Calculated properties

MgCdZn2S4 (P-42m), -2% biaxial strain in the (001) plane / r²SCAN / average volume per atom 21.3 Å^3/atom